Computed values

Calculations on PtSeTe on WTeS with r²SCAN+rVV10 with HSE06 band edges (remark: this method failed a lab check: barrier for holes) yield a valence band offset of WTeS with respect to PtSeTe of -1.076 eV. With r²SCAN+rVV10 with HSE06 band edges, we obtain for ZrNCl on In2Se3-oct (remark: this method failed a lab check: barrier for holes) a valence band offset of In2Se3-oct with respect to ZrNCl of 0.503 eV. Calculations on WSeTe on WSSe with r²SCAN+rVV10 with HSE06 band edges (remark: this method failed a lab check: barrier for holes) yield a valence band offset of WSSe with respect to WSeTe of -0.549 eV. Calculations on monolayer WSSe stacked on monolayer HfSe2 with r²SCAN+rVV10 with HSE06 band edges (remark: this method failed a lab check: barrier for holes) yield a valence band offset of HfSe2 with respect to WSSe of -0.625 eV. With r²SCAN+rVV10 with HSE06 band edges, we obtain for monolayer BiITe stacked on monolayer GaS (remark: this method failed a lab check: barrier for holes) a valence band offset of GaS with respect to BiITe of -1.043 eV. With r²SCAN+rVV10 with HSE06 band edges, we obtain for ZrSSe on PtTe2 (remark: unreliable, as it has next to no gap; this method failed a lab check: barrier for holes) a valence band offset of PtTe2 with respect to ZrSSe of 1.403 eV. With r²SCAN+rVV10 with HSE06 band edges, we obtain for monolayer MoSeTe stacked on monolayer ZrSeS (remark: unreliable, as it has next to no gap; this method failed a lab check: barrier for holes) a valence band offset of ZrSeS with respect to MoSeTe of -1.103 eV. Calculations on monolayer BiI3 stacked on monolayer BiClTe with r²SCAN+rVV10 with HSE06 band edges (remark: this method failed a lab check: barrier for holes) yield a valence band offset of BiClTe with respect to BiI3 of 0.843 eV. With r²SCAN+rVV10 with HSE06 band edges, we obtain for monolayer PdSe2 stacked on monolayer TiNBr (remark: unreliable, as it has next to no gap; this method failed a lab check: barrier for holes) a valence band offset of TiNBr with respect to PdSe2 of -0.863 eV. With r²SCAN+rVV10 with HSE06 band edges, we obtain for monolayer ZrSSe stacked on monolayer WSe2 (remark: this method failed a lab check: barrier for holes) a valence band offset of WSe2 with respect to ZrSSe of 1.024 eV. With r²SCAN+rVV10 with HSE06 band edges, we obtain for monolayer PtSSe stacked on monolayer WSeTe (remark: this method failed a lab check: barrier for holes) a valence band offset of WSeTe with respect to PtSSe of 1.239 eV. Calculations on ZrSSe on ZrSe2 with r²SCAN+rVV10 with HSE06 band edges (remark: this method failed a lab check: barrier for holes) yield a valence band offset of ZrSe2 with respect to ZrSSe of 0.334 eV.